DFT results

harmonic transition-state theory on r2SCAN+rVV10//rev-vdW-DF2 predicts that the loss of one H atom from adsorbed CH3CH(CH3)OH to the Ru(0001) surface, leaving CH3C(CH3)OH* and H*, at a PF3 precoverage of 2.9 per nm² (1.02 nm² cell) (remark: the same calculation in rev-vdW-DF2 missed its lab check on clean surfaces' barriers; any barrier to entering the layer is left out; may be too fast, as any rise to the separated fragments isn't counted) has a log10 of the reaction probability per collision from the gas (300 °C, if the layer doesn't block it) of -0.2. harmonic transition-state theory on RPBE//rev-vdW-DF2 gives the reaction CH3OH* → CH3* + OH* on Mo(110) precovered with 3.6 PF3 per nm² (1.12 nm² cell) (remark: any barrier to entering the layer is left out) a log10 of the reaction probability per collision from the gas (300 °C, if the layer doesn't block it) of -9.4.